Calculated properties

With rev-vdW-DF2, we obtain for BaI₂F in P4/nmm a density of 4.97 g/cm3, an energy above the convex hull of competing phases of 60 meV per atom and a DOS at EF of 0.11 per eV per atom.
Calculations on LiLuC in F4̄3m with r2SCAN+D4 yield a density of 7.75 g/cm3 and an energy above the convex hull of competing phases of 31 meV per atom.